First-principles data

β-ZnP2 (space group P21/c), holes
functional: HSE06+SOC
thermopower at 600 K for a doping level of 1e+18 cm⁻³: 590 μV K⁻¹
thermopower at 600 K for a doping level of 1e+19 cm⁻³: 392 μV K⁻¹
thermopower at 600 K for a doping level of 1e+20 cm⁻³: 202 μV K⁻¹
thermopower at 600 K for a doping level of 1e+21 cm⁻³: 65 μV K⁻¹

CsPO2F2 (space group Pnma), hole carriers
functional: r²SCAN+SOC
remark: The holes are so heavy that they may hop rather than move in bands, which the calculation assumes
thermopower at 600 K for a doping level of 1e+18 cm⁻³: 828 μV K⁻¹
thermopower at 600 K for a doping level of 1e+19 cm⁻³: 630 μV K⁻¹
thermopower at 600 K for a doping level of 1e+20 cm⁻³: 431 μV K⁻¹
thermopower at 600 K for a doping level of 1e+21 cm⁻³: 230 μV K⁻¹

yavapaiite-type BaTiP2O8, hole carriers
functional: r²SCAN+SOC
thermopower at 600 K for a doping level of 1e+18 cm⁻³: 764 μV K⁻¹
thermopower at 600 K for a doping level of 1e+19 cm⁻³: 565 μV K⁻¹
thermopower at 600 K for a doping level of 1e+20 cm⁻³: 367 μV K⁻¹
thermopower at 600 K for a doping level of 1e+21 cm⁻³: 174 μV K⁻¹

ordered InAs0.75P0.25 (space group Pmm2), hole carriers
functional: HSE06+SOC
thermopower at 600 K for a doping level of 1e+18 cm⁻³: 554 μV K⁻¹
thermopower at 600 K for a doping level of 1e+19 cm⁻³: 363 μV K⁻¹
thermopower at 600 K for a doping level of 1e+20 cm⁻³: 188 μV K⁻¹
thermopower at 600 K for a doping level of 1e+21 cm⁻³: 71 μV K⁻¹

SnAgHo (space group P63mc), CB electrons
functional: HSE
thermopower at 600 K for a doping level of 1e+18 cm⁻³: -20 μV K⁻¹
thermopower at 600 K for a doping level of 1e+19 cm⁻³: -20 μV K⁻¹
thermopower at 600 K for a doping level of 1e+20 cm⁻³: -21 μV K⁻¹
thermopower at 600 K for a doping level of 1e+21 cm⁻³: -23 μV K⁻¹

δ1-ZnLiPO4, hole carriers
functional: HSE06+SOC
thermopower at 600 K for a doping level of 1e+18 cm⁻³: 799 μV K⁻¹
thermopower at 600 K for a doping level of 1e+19 cm⁻³: 601 μV K⁻¹
thermopower at 600 K for a doping level of 1e+20 cm⁻³: 403 μV K⁻¹
thermopower at 600 K for a doping level of 1e+21 cm⁻³: 206 μV K⁻¹

spinel SnInCuS4 (space group Imma), hole carriers
functional: r²SCAN+SOC
remark: The undoped crystal's own electrons and holes change the coefficient by 10 μV/K or more up to 10¹⁸ per cm³ at 600 K and up to 10¹⁹ at 900 K, and the second set's often at heavier doping and lower temperature too. Those values, of which some even have their sign reversed, hang on the gap, and on giving electrons and holes the same relaxation time. r2SCAN usually makes a gap too narrow. HSE06 gives these bands a gap of 1.32 eV
thermopower at 600 K for a doping level of 1e+18 cm⁻³: 572 μV K⁻¹
thermopower at 600 K for a doping level of 1e+19 cm⁻³: 580 μV K⁻¹
thermopower at 600 K for a doping level of 1e+20 cm⁻³: 385 μV K⁻¹
thermopower at 600 K for a doping level of 1e+21 cm⁻³: 186 μV K⁻¹

monoclinic BaBiO3 (space group C2/m), electrons
functional: r²SCAN+SOC
remark: The undoped crystal's own electrons and holes change the coefficient by 10 μV/K or more up to 10¹⁸ per cm³ at 300 K, up to 10¹⁹ at 600 K and up to 10²⁰ at 900 K, and the second set's often at heavier doping and lower temperature too. Those values hang on the gap, and on giving electrons and holes the same relaxation time. r2SCAN usually makes a gap too narrow. HSE06 gives these bands a gap of 0.59 eV
thermopower at 600 K for a doping level of 1e+18 cm⁻³: -79 μV K⁻¹
thermopower at 600 K for a doping level of 1e+19 cm⁻³: -167 μV K⁻¹
thermopower at 600 K for a doping level of 1e+20 cm⁻³: -136 μV K⁻¹

Ir2CaP2 (space group P3221), CB electrons
functional: HSE06+SOC
thermopower at 600 K for a doping level of 1e+18 cm⁻³: -308 μV K⁻¹
thermopower at 600 K for a doping level of 1e+19 cm⁻³: -480 μV K⁻¹
thermopower at 600 K for a doping level of 1e+20 cm⁻³: -298 μV K⁻¹
thermopower at 600 K for a doping level of 1e+21 cm⁻³: -126 μV K⁻¹

ordered In0.5Al0.5N (space group I-42d), hole carriers
functional: r²SCAN+SOC
thermopower at 600 K for a doping level of 1e+18 cm⁻³: 756 μV K⁻¹
thermopower at 600 K for a doping level of 1e+19 cm⁻³: 559 μV K⁻¹
thermopower at 600 K for a doping level of 1e+20 cm⁻³: 366 μV K⁻¹
thermopower at 600 K for a doping level of 1e+21 cm⁻³: 196 μV K⁻¹

LiGeBO4 (space group I-4), electrons
functional: r²SCAN+SOC
thermopower at 600 K for a doping level of 1e+18 cm⁻³: -515 μV K⁻¹
thermopower at 600 K for a doping level of 1e+19 cm⁻³: -319 μV K⁻¹
thermopower at 600 K for a doping level of 1e+20 cm⁻³: -141 μV K⁻¹

Hf2TiPt4Sb4 (space group I-42m), holes
functional: HSE06+SOC
thermopower at 600 K for a doping level of 1e+18 cm⁻³: 647 μV K⁻¹
thermopower at 600 K for a doping level of 1e+19 cm⁻³: 449 μV K⁻¹
thermopower at 600 K for a doping level of 1e+20 cm⁻³: 256 μV K⁻¹
thermopower at 600 K for a doping level of 1e+21 cm⁻³: 95 μV K⁻¹

Ca2Mg2GeSi (space group P4mm), holes
functional: r²SCAN+SOC
remark: The undoped crystal's own electrons and holes change the coefficient by 10 μV/K or more up to 10¹⁸ per cm³ at 300 K, up to 10¹⁹ at 600 K and up to 10²⁰ at 900 K, and the second set's often at heavier doping and lower temperature too. Those values hang on the gap, and on giving electrons and holes the same relaxation time. r2SCAN usually makes a gap too narrow. HSE06 gives these bands a gap of 0.45 eV
thermopower at 600 K for a doping level of 1e+18 cm⁻³: 79 μV K⁻¹
thermopower at 600 K for a doping level of 1e+19 cm⁻³: 238 μV K⁻¹
thermopower at 600 K for a doping level of 1e+20 cm⁻³: 237 μV K⁻¹
thermopower at 600 K for a doping level of 1e+21 cm⁻³: 66 μV K⁻¹

InAgGeSe4 (space group I-4), CB electrons
functional: r²SCAN+SOC
thermopower at 600 K for a doping level of 1e+18 cm⁻³: -380 μV K⁻¹
thermopower at 600 K for a doping level of 1e+19 cm⁻³: -194 μV K⁻¹
thermopower at 600 K for a doping level of 1e+20 cm⁻³: -70 μV K⁻¹

CaIn2F8 (space group C2/m), electrons
functional: HSE06+SOC
thermopower at 600 K for a doping level of 1e+18 cm⁻³: -512 μV K⁻¹
thermopower at 600 K for a doping level of 1e+19 cm⁻³: -316 μV K⁻¹
thermopower at 600 K for a doping level of 1e+20 cm⁻³: -138 μV K⁻¹

pseudocubic Si3P4 (space group P-43m), electrons
functional: HSE06+SOC
thermopower at 600 K for a doping level of 1e+18 cm⁻³: -586 μV K⁻¹
thermopower at 600 K for a doping level of 1e+19 cm⁻³: -389 μV K⁻¹
thermopower at 600 K for a doping level of 1e+20 cm⁻³: -200 μV K⁻¹
thermopower at 600 K for a doping level of 1e+21 cm⁻³: -73 μV K⁻¹

SnZn2GeP4 (space group I-4), hole carriers
functional: HSE06+SOC
thermopower at 600 K for a doping level of 1e+18 cm⁻³: 619 μV K⁻¹
thermopower at 600 K for a doping level of 1e+19 cm⁻³: 422 μV K⁻¹
thermopower at 600 K for a doping level of 1e+20 cm⁻³: 233 μV K⁻¹
thermopower at 600 K for a doping level of 1e+21 cm⁻³: 81 μV K⁻¹

Na2SnO6H6 (space group R-3), CB electrons
functional: r²SCAN+SOC
thermopower at 600 K for a doping level of 1e+18 cm⁻³: -482 μV K⁻¹
thermopower at 600 K for a doping level of 1e+19 cm⁻³: -287 μV K⁻¹
thermopower at 600 K for a doping level of 1e+20 cm⁻³: -116 μV K⁻¹

Rb2U3O8(TeO3)2 (space group P-1), electrons
functional: r²SCAN+SOC
remark: The electrons are so heavy that they may hop rather than move in bands, which the calculation assumes
thermopower at 600 K for a doping level of 1e+18 cm⁻³: -847 μV K⁻¹
thermopower at 600 K for a doping level of 1e+19 cm⁻³: -648 μV K⁻¹
thermopower at 600 K for a doping level of 1e+20 cm⁻³: -450 μV K⁻¹
thermopower at 600 K for a doping level of 1e+21 cm⁻³: -250 μV K⁻¹

TiP-type HfAs, hole carriers
functional: HSE06+SOC
thermopower at 600 K for a doping level of 1e+18 cm⁻³: -28 μV K⁻¹
thermopower at 600 K for a doping level of 1e+19 cm⁻³: -28 μV K⁻¹
thermopower at 600 K for a doping level of 1e+20 cm⁻³: -26 μV K⁻¹
thermopower at 600 K for a doping level of 1e+21 cm⁻³: 2 μV K⁻¹

AlGaCu2Se4 (space group I-4), hole carriers
functional: HSE06+SOC
thermopower at 600 K for a doping level of 1e+18 cm⁻³: 624 μV K⁻¹
thermopower at 600 K for a doping level of 1e+19 cm⁻³: 428 μV K⁻¹
thermopower at 600 K for a doping level of 1e+20 cm⁻³: 247 μV K⁻¹
thermopower at 600 K for a doping level of 1e+21 cm⁻³: 115 μV K⁻¹

MgZnSe2 (space group R3m), holes
functional: r²SCAN+SOC
thermopower at 600 K for a doping level of 1e+18 cm⁻³: 645 μV K⁻¹
thermopower at 600 K for a doping level of 1e+19 cm⁻³: 448 μV K⁻¹
thermopower at 600 K for a doping level of 1e+20 cm⁻³: 258 μV K⁻¹
thermopower at 600 K for a doping level of 1e+21 cm⁻³: 108 μV K⁻¹

FeP3 (space group P-1), CB electrons
functional: r²SCAN+SOC
remark: The undoped crystal's own electrons and holes change the coefficient by 10 μV/K or more up to 10¹⁸ per cm³ at 600 K and up to 10¹⁹ at 900 K, and the second set's often at heavier doping and lower temperature too. Those values hang on the gap, and on giving electrons and holes the same relaxation time. r2SCAN usually makes a gap too narrow
thermopower at 600 K for a doping level of 1e+18 cm⁻³: -715 μV K⁻¹
thermopower at 600 K for a doping level of 1e+19 cm⁻³: -527 μV K⁻¹
thermopower at 600 K for a doping level of 1e+20 cm⁻³: -331 μV K⁻¹
thermopower at 600 K for a doping level of 1e+21 cm⁻³: -143 μV K⁻¹

α-CaGe2, hole carriers
functional: HSE06+SOC
thermopower at 600 K for a doping level of 1e+18 cm⁻³: -57 μV K⁻¹
thermopower at 600 K for a doping level of 1e+19 cm⁻³: -56 μV K⁻¹
thermopower at 600 K for a doping level of 1e+20 cm⁻³: -47 μV K⁻¹

V4Ag2CaO12 (space group P4/nbm), hole carriers
functional: r²SCAN+SOC
remark: The holes are so heavy that they may hop rather than move in bands, which the calculation assumes
thermopower at 600 K for a doping level of 1e+18 cm⁻³: 770 μV K⁻¹
thermopower at 600 K for a doping level of 1e+19 cm⁻³: 571 μV K⁻¹
thermopower at 600 K for a doping level of 1e+20 cm⁻³: 374 μV K⁻¹
thermopower at 600 K for a doping level of 1e+21 cm⁻³: 182 μV K⁻¹

PdBr2 (space group C2/c), hole carriers
functional: HSE06+SOC
thermopower at 600 K for a doping level of 1e+18 cm⁻³: 658 μV K⁻¹
thermopower at 600 K for a doping level of 1e+19 cm⁻³: 460 μV K⁻¹
thermopower at 600 K for a doping level of 1e+20 cm⁻³: 267 μV K⁻¹
thermopower at 600 K for a doping level of 1e+21 cm⁻³: 117 μV K⁻¹

SiAs4Se8 (space group F-43m), electrons
functional: HSE06+SOC
thermopower at 600 K for a doping level of 1e+18 cm⁻³: -512 μV K⁻¹
thermopower at 600 K for a doping level of 1e+19 cm⁻³: -316 μV K⁻¹
thermopower at 600 K for a doping level of 1e+20 cm⁻³: -140 μV K⁻¹
thermopower at 600 K for a doping level of 1e+21 cm⁻³: -36 μV K⁻¹

orthorhombic PdSe2 (space group Pbca), holes
functional: r²SCAN+SOC
remark: The undoped crystal's own electrons and holes change the coefficient by 10 μV/K or more up to 10²⁰ per cm³ at 300 K, up to 10²⁰ at 600 K and up to 10²⁰ at 900 K, and the second set's often at heavier doping and lower temperature too. Those values, of which some even have their sign reversed, hang on the overlap, and on giving electrons and holes the same relaxation time. r2SCAN can close a real gap. HSE06 gives these bands a gap of 0.57 eV
thermopower at 600 K for a doping level of 1e+18 cm⁻³: -36 μV K⁻¹
thermopower at 600 K for a doping level of 1e+19 cm⁻³: -27 μV K⁻¹
thermopower at 600 K for a doping level of 1e+20 cm⁻³: 59 μV K⁻¹
thermopower at 600 K for a doping level of 1e+21 cm⁻³: 47 μV K⁻¹

scheelite-type TaYO4, CB electrons
functional: r²SCAN+SOC
thermopower at 600 K for a doping level of 1e+18 cm⁻³: -784 μV K⁻¹
thermopower at 600 K for a doping level of 1e+19 cm⁻³: -585 μV K⁻¹
thermopower at 600 K for a doping level of 1e+20 cm⁻³: -387 μV K⁻¹
thermopower at 600 K for a doping level of 1e+21 cm⁻³: -188 μV K⁻¹

Sc2C3O9 (space group I213), hole carriers
functional: HSE06+SOC
remark: The holes are so heavy that they may hop rather than move in bands, which the calculation assumes
thermopower at 600 K for a doping level of 1e+18 cm⁻³: 874 μV K⁻¹
thermopower at 600 K for a doping level of 1e+19 cm⁻³: 675 μV K⁻¹
thermopower at 600 K for a doping level of 1e+20 cm⁻³: 477 μV K⁻¹
thermopower at 600 K for a doping level of 1e+21 cm⁻³: 278 μV K⁻¹

In8PtO8 (space group Fm-3m), hole carriers
functional: r²SCAN+SOC
remark: The undoped crystal's own electrons and holes change the coefficient by 10 μV/K or more up to 10¹⁸ per cm³ at 900 K, and the second set's often at heavier doping and lower temperature too. Those values hang on the gap, and on giving electrons and holes the same relaxation time. r2SCAN usually makes a gap too narrow. HSE06 gives these bands a gap of 1.66 eV
thermopower at 600 K for a doping level of 1e+18 cm⁻³: 792 μV K⁻¹
thermopower at 600 K for a doping level of 1e+19 cm⁻³: 594 μV K⁻¹
thermopower at 600 K for a doping level of 1e+20 cm⁻³: 395 μV K⁻¹
thermopower at 600 K for a doping level of 1e+21 cm⁻³: 192 μV K⁻¹

alpha-RuP4, CB electrons
functional: HSE06+SOC
thermopower at 600 K for a doping level of 1e+18 cm⁻³: -725 μV K⁻¹
thermopower at 600 K for a doping level of 1e+19 cm⁻³: -527 μV K⁻¹
thermopower at 600 K for a doping level of 1e+20 cm⁻³: -331 μV K⁻¹
thermopower at 600 K for a doping level of 1e+21 cm⁻³: -148 μV K⁻¹